Computed values

Calculations on the neutral Mg_i defect in cubic MgIn7 (Fm-3m) (32-site supercell) with optPBE-vdW (remark: doubtful) yield a density of states within about 0.4 eV of the Fermi energy of 0.481 states/eV per atom.

Calculations on the As_S defect (6-fold site) in orthorhombic CsUCuS3 (Cmcm) (on 1 of 18 sublattice sites) with PBEsol yield a density of states within about 0.4 eV of the Fermi energy of 0.936 states/eV per atom, a spin polarisation in the vicinity of the Fermi level of 96.04 %, a total spin magnetic moment of the cell of 11 μ_B and a max. atomic spin moment ms of 1.741 μ_B.

With optB86b-vdW, we obtain for the neutral B_i defect in hexagonal TaSnSe2 (P63/mmc) (32-site supercell) (remark: doubtful: the cells may differ in a second way, such as a distortion that only some of them made, so their differences needn't come from the stated change) a density of states within about 0.4 eV of the Fermi energy of 0.254 states/eV per atom.

Calculations on the neutral Vac_Ga defect in tetragonal MgV2Ga4 (I4/mmm) (28-site supercell) with r²SCAN yield a density of states within about 0.4 eV of the Fermi energy of 0.537 states/eV per atom.

Calculations on a neutral Ag-on-Al antisite in AgAl (P-3) (36-atom cell) with HSE06 yield a density of states within about 0.4 eV of the Fermi energy of 0.201 states/eV per atom.

Calculations on vanadium incorporated on the Zr sublattice (8-fold site) in hexagonal Zr5Ga3 (P63/mcm) (on 1 of 20 sublattice sites) with PBEsol yield a density of states within about 0.4 eV of the Fermi energy of 0.963 states/eV per atom.

With MVS, we obtain for cubic Mo6CoRh (Pm-3) a density of states within about 0.4 eV of the Fermi energy of 0.989 states/eV per atom, a spin polarisation in the vicinity of the Fermi level of -10.38 % and a max. atomic spin moment ms of 1.922 μ_B.

With LDA, we obtain for rhombohedral Sc8CN3S3 (R-3m) a density of states within about 0.4 eV of the Fermi energy of 0.376 states/eV per atom.